At the r²SCAN+rVV10 shifted to the HSE06 gap level, C₁₆H₁₈ (space group C2/c, no. 15) shows a real part of the refractive index for E ∥ b at 589 nm of 1.71, a refractive index along the a axis at 589 nm of 1.81 and a refractive index for 589 nm light polarised parallel to the c-axis of 1.82.
According to r2SCAN, TlCu₂MnS₄ (space group I4̄2m, no. 121) has a magnetic polarization J of 0.28 T and an electron spin polarisation at ε_F of 100 %.
According to r2SCAN, Mn3CoAs4 (space group P2/m) has a Mn 3d orbital occupancy per atom of 5.5, an occupied Mn 3d band centre relative to E_F of -3.44 eV, a Co 3d orbital occupancy per atom of 7.9, an occupied Co 3d band centre relative to E_F of -2.08 eV, an As 4s orbital occupancy per atom of 1.8 and an occupied As 4s band centre relative to E_F of -11.51 eV.
According to r2SCAN, CrPd₃H (space group Pm3̄m, no. 221) has an absorptive part of the interband relative permittivity at 0.5 eV of 117, an absorptive part of the interband relative permittivity at 0.75 eV of 51, an absorptive part of the interband relative permittivity at 1 eV of 20, an absorptive part of the interband relative permittivity at 1.25 eV of 18, an absorptive part of the interband relative permittivity at 1.5 eV of 17 and an absorptive part of the interband relative permittivity at 2 eV of 11.
According to r2SCAN, NiRh6Ga (space group C2/m) has a ρλ along the worst axis of 15.3 ×10⁻¹⁶ Ω m² and a transport spin polarization P_t of 8 %.
At the r²SCAN+rVV10 level, Cs₂KNp₃S₈ (space group R3m, no. 160) shows a minimum Np–S interatomic distance of 2.63 Å, a minimum K–S interatomic distance of 3.08 Å and a minimum Cs–S interatomic distance of 3.28 Å.
According to r²SCAN shifted to the HSE06 gap, LiLuW₂O₈ (space group P2/c, no. 13) has a n(0) of 2.10, an ε_inf of 4.41, a refractive index n (λ = 589 nm) of 2.15, a double refraction at long wavelengths of 0.099, a birefringence (λ = 589 nm) of 0.109 and an Abbe's number of 30.
At the r2SCAN level, La₂Rh₂Au (space group Cmmm, no. 65) shows a stiffness matrix element C44 of 6.3 GPa, a stiffness matrix element C55 of 24.9 GPa and a stiffness matrix element C66 of 9.8 GPa.
At the r2SCAN level, Sr₂ScPd₃Sb₄ (space group P4̄m2, no. 115) shows a density of states at the Fermi energy of 0.49 per eV per atom.
At the r²SCAN+rVV10 level, C₆H₁₃NO₂ (space group P1, no. 1) shows an E_form of -0.4 eV atom⁻¹.
At the r2SCAN level, Y2Th (space group R-3m) shows a ρλ along the worst axis of 17.8 ×10⁻¹⁶ Ω m².
According to r²SCAN+U+rVV10 shifted to the HSE06 gap, KTiSn₂Cl₈ (space group P2/m, no. 10) has a real part of the refractive index for E ∥ b at 589 nm of 2.02, a refractive index along the a axis at 589 nm of 2.05 and a refractive index for 589 nm light polarised parallel to the c-axis of 2.08.
At the r²SCAN shifted to the HSE06 gap level, YBiO₃ (space group R3c, no. 161) shows an E_onset (direct absorption, α = 1/μm) of 4.53 eV, a calculated offset of the absorption onset above the band gap of 0.22 eV, an E_onset (direct absorption, α = 10/μm) of 4.56 eV, an α_direct at λ = 589 nm of 0.00 per μm and an ideal solar cell efficiency η (thickness L = 0.5 μm, direct absorption) of 0.0 %.
According to r²SCAN+rVV10 shifted to the HSE06 gap, NaLiHg₂Cl₆ (space group R3̄, no. 148) has an E_onset (direct absorption, α = 1/μm) of 4.01 eV, a calculated offset of the absorption onset above the band gap of 0.01 eV, an E_onset (direct absorption, α = 10/μm) of 4.40 eV, an α_direct at λ = 589 nm of 0.00 per μm and an ideal solar cell efficiency η (thickness L = 0.5 μm, direct absorption) of 0.0 %.
According to r²SCAN+rVV10, OsBrCl4 (space group P-1) has an effective mass of electrons of 19.00 m_e.
According to r2SCAN, Y₂TiNbGe₂ (space group P4̄m2, no. 115) has a density of states at the Fermi energy of 0.49 per eV per atom.